DFT results

Calculations on a Zn atom (neighbours O at 1.91, 1.94 and 1.94 Å; nearest metal In at 2.99 Å; 2.21 Å from the defect) at an O vacancy (charge +1; the missing O was bonded to 2 In and 2 Zn; nearest metals In at 1.7 Å, Zn at 2.2 Å, Zn at 2.5 Å, In at 2.6 Å and Zn at 2.9 Å) in amorphous In-Zn oxide (In:Zn = 1:2) with LAK on r2SCAN geometries (remark: not checked against measurements; a learned potential made the glass; it may ionize in a larger cell; the isotropic part lacks core polarization; this form is never the stable one in HSE06) yield a zinc-67 isotropic hyperfine constant of 45.2 MHz, a ⁶⁷Zn hyperfine coupling Axx (smallest-magnitude principal value) of 36.1 MHz, a principal ⁶⁷Zn HFCC (middle in magnitude) of 40.0 MHz and a largest-magnitude principal component of the zinc-67 hyperfine interaction of 59.5 MHz. Calculations on a Zn atom (neighbours O at 1.97, 1.97, 1.99 and 2.08 Å; nearest metal Zn at 3.09 Å; 4.59 Å from the defect) at an O vacancy (charge +1; the missing O was bonded to 2 Ga and 2 Zn; nearest metals Ga at 1.9 Å, Zn at 2.4 Å, Zn at 2.4 Å, Ga at 2.7 Å and Ga at 3.5 Å) in amorphous oxide with a metal composition of In:Ga:Zn = 1:3:6 with HSE06 on r2SCAN geometries (remark: not checked against measurements; a learned potential made the glass; the isotropic part lacks core polarization; this form is never the stable one in HSE06) yield a zinc-67 isotropic hyperfine constant of 6.8 MHz, a ⁶⁷Zn hyperfine coupling Axx (smallest-magnitude principal value) of 6.2 MHz, a principal ⁶⁷Zn HFCC (middle in magnitude) of 6.5 MHz and a largest-magnitude principal component of the zinc-67 hyperfine interaction of 7.6 MHz.